With r2SCAN+rVV10, we obtain for a substrate-free ZrO2 film 6 cation layers thick, cut parallel to the (101) plane of the tetragonal P42/nmc crystal (indices based on a 3.6 × 3.6 × 5.2 Å cell, adsorbate-free, 1 Ce on the Zr sublattice per 45 Å² cell, dopants in the second cation plane from the surface) (remark: not checked against measurements) an E_sol per Ce (fluorite CeO2 → monoclinic ZrO2) of 0.340 eV per Ce and a doping-induced change in the vacuum level difference (dopant-side surface minus opposite surface) of 0.01 eV.
With PBEsol on r2SCAN+rVV10 geometries, we obtain for an unsupported 6-cation-layer Hf0.5Zr0.5O2 (-111) slab cleaved from the monoclinic P21/c phase (Hf and Zr in alternate planes, bare, doped with 1 Ce for Hf per 44 Å² cell, dopants in the middle layers) (remark: not checked against measurements) an E_sol per Ce (fluorite CeO2 → monoclinic HfO2) of 0.833 eV per Ce and a magnitude of the dopant-induced change in the vacuum potential step across the slab of 0.08 eV.